Relaxed structures from a DFT study of the aqueous oxidation of the Si-Sb bond of SiH2(OH)-SbH2 (a cluster model of antimony-doped silicon) by H2O2 with HCl; 3 further explicit waters, its parts already together, multistep oxidation

They can include metastable forms and fragments. Learned potentials proposed many of the starting structures.

The reactants' complex (1 Cl, 14 H, 6 O, 1 Sb and 1 Si atoms, singlet), relaxed in B3LYP-D4 in a continuum of water:
23
pbc="F F F"
O -0.2 -0.318 1.673
Si -0.252 -1.989 1.805
Sb -0.32 -3.05 -0.566
O -0.665 3.392 0.121
O 0.558 2.987 -0.522
Cl -0.263 1.077 -2.839
O 2.209 -0.27 -1.485
O -1.758 0.889 -0.091
O 1.784 1.001 0.673
H -0.868 0.1 1.056
H -1.416 -2.372 2.647
H 0.995 -2.363 2.515
H -1.987 -2.659 -0.713
H -0.691 -4.581 0.123
H 1.322 1.824 0.304
H 0.27 2.541 -1.369
H -1.157 2.535 0.226
H 2.036 -1.22 -1.372
H 2.022 0.443 -0.173
H 1.44 0.066 -2.011
H -1.408 0.783 -1.009
H 1.059 0.467 1.151
H -2.711 0.717 -0.142

The products' complex (1 Cl, 14 H, 6 O, 1 Sb and 1 Si atoms, singlet), relaxed in B3LYP-D4 in a continuum of water:
23
pbc="F F F"
O -0.63 -0.016 1.991
Si 0.204 -1.433 1.993
Sb -1.547 0.689 -1.58
O -1.101 2.885 -0.548
O 0.964 -1.733 0.559
Cl -2.683 -1.421 -2.646
O 2.378 0.459 -0.383
O -0.298 -3.103 -1.348
O 0.848 2.107 1.11
H -1.025 -2.623 -1.8
H 1.287 -1.39 3.002
H -0.792 -2.486 2.285
H -2.473 1.658 -2.653
H -2.806 0.688 -0.418
H 0.473 -2.201 -0.175
H -0.762 3.5 -1.219
H 1.342 2.682 1.714
H 1.521 1.597 0.583
H 3.31 0.36 -0.136
H -0.129 0.806 1.762
H 0.311 -3.361 -2.058
H -0.341 2.721 0.075
H 1.948 -0.384 -0.106

An intermediate (1 Cl, 14 H, 6 O, 1 Sb and 1 Si atoms, singlet), relaxed in B3LYP-D4 in a continuum of water:
23
pbc="F F F"
O 1.764 2.011 0.734
Si -0.235 1.133 1.185
Sb -0.94 1.988 -1.177
O -1.669 0.214 1.692
O -2.852 1.047 1.701
Cl 2.275 -2.566 -0.513
O -0.424 -1.938 -1.467
O 3.112 0.427 -0.945
O -2.088 -2.076 0.36
H 1.771 2.911 0.372
H 0.619 -0.059 1.367
H -0.225 2.17 2.238
H 0.104 0.853 -1.943
H -2.267 0.898 -1.28
H -1.978 -1.256 0.915
H -3.258 0.851 0.834
H 0.519 -2.159 -1.117
H -0.405 -0.999 -1.745
H 4.07 0.461 -0.799
H 2.867 -0.52 -0.799
H 2.29 1.451 0.094
H -1.135 -2.015 -0.657
H -1.915 -2.827 0.951

An intermediate (1 Cl, 14 H, 6 O, 1 Sb and 1 Si atoms, singlet), relaxed in B3LYP-D4 in a continuum of water:
23
pbc="F F F"
O 1.205 -2.167 0.468
Si 0.14 -1.324 1.357
Sb 0.663 1.233 1.24
O 2.205 0.477 -2.15
O 2.506 1.397 0.455
Cl -0.947 0.125 -2.014
O -3.14 0.88 0.145
O -1.614 1.08 2.349
O 0.541 -2.614 -2.043
H 1.014 -2.349 -0.502
H -1.265 -1.45 0.933
H 0.366 -1.597 2.79
H -0.163 2.316 0.269
H 1.047 1.994 2.681
H 2.489 1.065 -0.476
H -1.806 1.88 2.862
H 1.224 0.387 -2.153
H 2.528 -0.433 -2.237
H -2.477 0.659 -0.55
H -3.548 1.707 -0.155
H -2.261 1.073 1.59
H 0.007 -1.798 -2.196
H 1.286 -2.544 -2.662

An intermediate (1 Cl, 14 H, 6 O, 1 Sb and 1 Si atoms, singlet), relaxed in B3LYP-D4 in a continuum of water:
23
pbc="F F F"
O -0.97 -1.687 0.849
Si -1.598 -0.724 1.988
Sb -0.149 1.49 2.097
O 0.807 1.801 -1.668
O 1.423 1.348 0.904
Cl -2.172 1.562 -0.731
O 1.314 -0.88 -2.248
O 1.9 -1.348 0.378
O -1.354 -1.278 -1.665
H -1.145 -1.551 -0.151
H -2.985 -0.27 1.797
H -1.329 -1.308 3.316
H -0.791 3.007 1.788
H 0.715 1.657 3.533
H 1.203 1.57 -0.05
H 1.016 -1.693 0.61
H -0.168 1.785 -1.525
H 1.019 0.906 -2.017
H 1.885 -1.312 -2.901
H 1.657 -1.138 -1.354
H 1.838 -0.397 0.632
H -1.683 -0.352 -1.574
H -0.434 -1.183 -2.009

The reactants' complex (1 Cl, 14 H, 6 O, 1 Sb and 1 Si atoms, singlet), relaxed in B3LYP-D4 in a continuum of water:
23
pbc="F F F"
O 0.719 -0.689 -1.569
Si 2.025 -0.282 -0.509
Sb 1.311 -0.847 1.914
O -1.503 2.033 -0.497
O -0.265 1.868 0.224
Cl -2.101 -0.999 -0.863
O -2.649 -0.658 2.254
O -1.269 1.66 2.708
O 0.935 -1.168 -3.986
H 0.834 -0.889 -2.613
H 2.373 1.129 -0.782
H 3.111 -1.151 -1.022
H 2.877 -1.509 2.185
H 1.84 0.703 2.426
H -1.774 1.097 -0.671
H 1.619 -1.836 -4.167
H -0.26 -0.792 -1.281
H -3.609 -0.55 2.341
H -2.501 -0.812 1.294
H -1.787 0.822 2.611
H -0.578 1.814 1.172
H -0.549 1.436 3.319
H 1.202 -0.38 -4.489
